{"compound": "Y₃Al₄Si₂", "space_group": "P6̄2m, No. 189", "method": "r²SCAN", "CIE L*": 80, "redness (a*)": 1, "b* coordinate in CIELAB colour space": -1, "CIELAB chroma": 2}
{"compound": "CaIr4B4", "space_group": "P42/n", "method": "r²SCAN", "electronic density of states N(E_F) with SO coupling [per eV per atom]": 0.48, "cohesive energy with SOC [eV per atom]": 6.36}
{"compound": "K6MgO4", "space_group": "P63mc", "method": "r²SCAN", "formation energy relative to the convex hull [meV atom⁻¹]": 0.0, "cohesive energy [eV per atom]": 3.16, "density ρ [g/cm3]": 2.64}
{"compound": "MgZr4Rh", "space_group": "P4/mmm", "method": "r²SCAN", "real part of the dielectric function at 633 nm": -4.4, "imaginary part of the relative permittivity at 633 nm": 28}
{"compound": "BaCaTaN₃", "space_group": "Cmcm, No. 63", "method": "HSE", "computed minimum vertical gap between the valence and conduction bands [eV]": 3.02, "computed E_g (with SOC) [eV]": 2.96, "computed smallest direct gap including spin–orbit coupling (SOC) [eV]": 3.01}
{"compound": "Na₅NbO₅", "space_group": "C2/c, No. 15", "method": "r²SCAN", "Nb 4d PDOS per atom integrated over occupied states": 2.7, "normalized first moment of the occupied Nb 4d projected density of states about the VBM [eV]": -3.07, "O 2p PDOS per atom integrated over occupied states": 5.1, "normalized first moment of the occupied O 2p projected density of states about the VBM [eV]": -1.59}
{"compound": "GaVO₃", "space_group": "P2₁/m, No. 11", "method": "r2SCAN+U", "O 2p PDOS per atom integrated over occupied states": 5.0, "normalized first moment of the occupied O 2p projected density of states about the VBM [eV]": -4.05}
{"compound": "Sc₆PSe₃S₂", "space_group": "C2/m, No. 12", "method": "r²SCAN", "CIE L*": 62, "redness (a*)": 17, "b* coordinate in CIELAB colour space": 28, "CIELAB chroma": 33}
{"compound": "CaRh₂Sn₂", "space_group": "P4/nmm, No. 129", "method": "r²SCAN", "PDOS(E_F) of calcium 3d orbitals per eV per atom of Ca": 0.35, "PDOS(E_F) of rhodium 4d orbitals per eV per atom of Rh": 0.45, "PDOS(E_F) of tin 5s orbitals per eV per atom of Sn": 0.046, "PDOS(E_F) of tin 5p orbitals per eV per atom of Sn": 0.44}
{"compound": "La₃Co₂Ge₇", "space_group": "Cmmm, No. 65", "method": "r²SCAN", "elastic tensor component C11 [GPa]": 159, "elastic tensor component C12 [GPa]": 51.3, "elastic tensor component C13 [GPa]": 54.8, "elastic tensor component C22 [GPa]": 175, "elastic tensor component C23 [GPa]": 50.9, "elastic tensor component C33 [GPa]": 160}
{"compound": "Sc3Ni7Ga2", "space_group": "R-3m", "method": "r²SCAN", "ε_2^inter(0.5 eV)": 87, "ε_2^inter(0.75 eV)": 62, "ε_2^inter(1 eV)": 44, "ε_2^inter(1.25 eV)": 35, "ε_2^inter(1.5 eV)": 34, "ε_2^inter(2 eV)": 16}
{"compound": "Cs2HgBr", "space_group": "Cmcm", "method": "r2SCAN+rVV10", "Cs 5p PDOS per atom integrated over occupied states": 6.0, "DOS-weighted average of E − E_F over occupied Cs 5p states [eV]": -10.75, "Hg 5d PDOS per atom integrated over occupied states": 10, "DOS-weighted average of E − E_F over occupied Hg 5d states [eV]": -7.79, "Br 4p PDOS per atom integrated over occupied states": 5.8, "DOS-weighted average of E − E_F over occupied Br 4p states [eV]": -4.74}
{"compound": "SbNS2Cl6", "space_group": "Immm", "method": "r²SCAN", "r2SCAN gap without SOC [eV]": 1.83}
{"compound": "V₆NiIr", "space_group": "Pm3̄, No. 200", "method": "r²SCAN", "plasma energy [eV]": 2.73, "root-mean-square Fermi velocity [×10⁵ m/s]": 1.93, "bulk resistivity × electron mean free path [×10⁻¹⁶ Ω m²]": 14.3}
{"compound": "Ni₁₂Al₃Si", "space_group": "P4/mmm, No. 123", "method": "r²SCAN", "PDOS(E_F) of nickel 3d orbitals per eV per atom of Ni": 0.67, "PDOS(E_F) of aluminum 3p orbitals per eV per atom of Al": 0.14, "PDOS(E_F) of silicon 3p orbitals per eV per atom of Si": 0.18}
{"compound": "C₆H₁₂CuN₂O₄", "space_group": "P2₁/c, No. 14", "method": "r2SCAN+rVV10", "magnitude of e²qQ/h at the Cu site [MHz]": 51.6, "maximum copper nuclear quadrupole resonance (NQR) frequency [MHz]": 26.2}